We ran r2SCAN meta-GGA on Zr4Zn3CuN8 (Cm, monoclinic) (remark: the magnetic order is undecided) and found that its largest site-resolved magnetic moment is 0.44 μB, its saturation magnetization is 0.00 T and its ferromagnetic stabilization energy relative to the lowest competing magnetic order is -2 meV per magnetic atom. When V7LiO16 (Pm, monoclinic) is calculated with r2SCAN+U (remark: the magnetic order is undecided), the largest site-resolved magnetic moment is 1.05 μB, the saturation magnetization is 0.17 T, the absolute value of the spin polarization at EF is 100 % and the ferromagnetic stabilization energy relative to the lowest competing magnetic order is 1 meV per magnetic atom.